NH2 on the α-cristobalite SiO2(101) facet with 4.9 F atoms per nm², undissociated, 0.61 molecules/nm² by r²SCAN+rVV10 => surface deformation energy 0.03 eV, E(adsorbate in adsorbed geometry) − E(relaxed free adsorbate) 0.01 eV, adsorbate-surface interaction energy relative to the deformed fragments -0.34 eV, nonlocal dispersion contribution to the adsorption energy -0.09 eV, ΔZPE_ads 0.05 eV, highest-frequency harmonic mode of the adsorbate 3455 1/cm
atomic O adsorbed on bare Ge(111), with adatoms and rest atoms (2×2), coverage 0.60 per nm² by r²SCAN+rVV10 => surface deformation energy 0.27 eV, adsorbate-surface interaction energy relative to the deformed fragments -5.74 eV, nonlocal dispersion contribution to the adsorption energy -0.06 eV, ΔZPE_ads 0.08 eV, highest-frequency harmonic mode of the adsorbate 620 1/cm
Ru(EtCp)2 adsorbed on bare W(110), coverage 0.88 per nm², intact by r²SCAN+rVV10 (remark: partly dissociated, with a bond stretched by over 18%) => surface deformation energy 0.47 eV, E(adsorbate in adsorbed geometry) − E(relaxed free adsorbate) 7.62 eV, adsorbate-surface interaction energy relative to the deformed fragments -11.77 eV, nonlocal dispersion contribution to the adsorption energy -1.38 eV
Al(NMe2)3 adsorbed on hydroxylated α-Al2O3(0001), with 15.3 bridging OH per nm², coverage 0.73 per nm², intact by r²SCAN+rVV10 => surface deformation energy 0.85 eV, E(adsorbate in adsorbed geometry) − E(relaxed free adsorbate) 1.37 eV, adsorbate-surface interaction energy relative to the deformed fragments -4.13 eV, nonlocal dispersion contribution to the adsorption energy -0.74 eV
SF6 over Ru(0001) partly covered by a (2×2) O adlayer of one-quarter monolayer in hcp threefold hollows, undissociated, 0.99 molecules/nm² by r²SCAN+rVV10 (remark: at best metastable, as a reacted form is lower in r2SCAN+rVV10) => surface deformation energy 0.00 eV, E(adsorbate in adsorbed geometry) − E(relaxed free adsorbate) 0.02 eV, adsorbate-surface interaction energy relative to the deformed fragments -0.41 eV, nonlocal dispersion contribution to the adsorption energy -0.30 eV
RuO4/β-Si3N4(0001) adsorption system with site densities of 6.0 per nm² for OH and 6.0 per nm² for NH, undissociated, 0.67 molecules/nm² by r²SCAN+rVV10 (remark: the surface is metastable, as it has a lower form) => surface deformation energy 0.02 eV, E(adsorbate in adsorbed geometry) − E(relaxed free adsorbate) 0.00 eV, adsorbate-surface interaction energy relative to the deformed fragments -0.51 eV, nonlocal dispersion contribution to the adsorption energy -0.27 eV, ΔZPE_ads 0.02 eV, highest-frequency harmonic mode of the adsorbate 989 1/cm
NMe3 adsorbed on hydroxylated monoclinic ZrO2(-111), with 4.5 bridging OH per nm², undissociated, 0.75 molecules/nm² by r²SCAN+rVV10 => surface deformation energy 0.27 eV, E(adsorbate in adsorbed geometry) − E(relaxed free adsorbate) 0.05 eV, adsorbate-surface interaction energy relative to the deformed fragments -1.47 eV, nonlocal dispersion contribution to the adsorption energy -0.41 eV
O2 adsorbed on the clean β-Mo2N(001) surface, undissociated, 0.69 molecules/nm² by r²SCAN+rVV10 (remark: the surface is metastable, as it has a lower form; at best metastable, as a reacted form is lower in r2SCAN+rVV10) => surface deformation energy 0.55 eV, E(adsorbate in adsorbed geometry) − E(relaxed free adsorbate) 1.61 eV, adsorbate-surface interaction energy relative to the deformed fragments -5.11 eV, nonlocal dispersion contribution to the adsorption energy -0.17 eV, ΔZPE_ads 0.04 eV, highest-frequency harmonic mode of the adsorbate 743 1/cm
ZrCp(NMe2)3 adsorbed on bare C54-TiSi2(001), undissociated, 0.64 molecules/nm² by r²SCAN+rVV10 (remark: the thin slab distorts; the surface is metastable, as it has a lower form; at best metastable, as a reacted form is lower in r2SCAN+rVV10) => surface deformation energy 0.88 eV, E(adsorbate in adsorbed geometry) − E(relaxed free adsorbate) 3.06 eV, adsorbate-surface interaction energy relative to the deformed fragments -6.42 eV, nonlocal dispersion contribution to the adsorption energy -1.10 eV
benzene adsorbed on fluorinated monoclinic HfO2(-111), with 18.3 F per nm², undissociated, 0.76 molecules/nm² by r²SCAN+rVV10 (remark: the surface is metastable, as it has a lower form) => surface deformation energy 0.04 eV, E(adsorbate in adsorbed geometry) − E(relaxed free adsorbate) 0.00 eV, adsorbate-surface interaction energy relative to the deformed fragments -0.61 eV, nonlocal dispersion contribution to the adsorption energy -0.36 eV
N2O adsorbed on a bare TiN(100) slab, undissociated, 0.86 molecules/nm² by r²SCAN+rVV10 (remark: at best metastable, as a reacted form is lower in r2SCAN+rVV10) => surface deformation energy 1.21 eV, E(adsorbate in adsorbed geometry) − E(relaxed free adsorbate) 1.83 eV, adsorbate-surface interaction energy relative to the deformed fragments -4.30 eV, nonlocal dispersion contribution to the adsorption energy -0.21 eV, ΔZPE_ads 0.00 eV, highest-frequency harmonic mode of the adsorbate 1654 1/cm
CF2 adsorbed on fluorinated wurtzite ZnO(10-10), with 11.9 F per nm², coverage 0.75 per nm², intact by r²SCAN+rVV10 (remark: the surface is metastable, as it has a lower form; at best metastable, as a reacted form is lower in r2SCAN+rVV10; a bond of the surface opens) => surface deformation energy 2.40 eV, E(adsorbate in adsorbed geometry) − E(relaxed free adsorbate) 0.31 eV, adsorbate-surface interaction energy relative to the deformed fragments -4.71 eV, nonlocal dispersion contribution to the adsorption energy -0.26 eV, ΔZPE_ads 0.10 eV, highest-frequency harmonic mode of the adsorbate 1075 1/cm